Within rev-vdW-DF2//r2SCAN+rVV10, the reaction Zn(NMe3)2* + 2 F* → Zn vacancy + ZnF2(NMe3)2(g) at a top Zn atom (originally bonded to 4 F and 1 O) on fluorinated w-ZnO(10-10) (11.9 F/nm²) (1.34 nm² cell) (remark: not checked against measurements; a state may be metastable; the surface is metastable, as it has a lower form) is found to have a desorption energy of the etch product of 2.42 eV.

A Ga atom (bonded to 4 O; 2.95 Å from the defect) at an O vacancy holding one H (charge +1; as H on metal; the missing O was bonded to 2 In and 1 Ga; nearest metals Ga at 1.8 Å, In at 2.6 Å, In at 2.6 Å, Ga at 2.9 Å and In at 3.6 Å) in a-InGaO (In:Ga = 3:1) was studied in r²SCAN (remark: not checked against measurements; a learned potential made the glass; without the cell's charged background, about 0.2 eV higher per unit of positive charge; with the core hole its sign may differ), where its initial-state Ga 1s binding-energy shift (relative to its element's mean in the defect-free film) equals 0.05 eV and its initial-state Ga 1s binding-energy shift (relative to the same atom without the defect) equals 0.03 eV.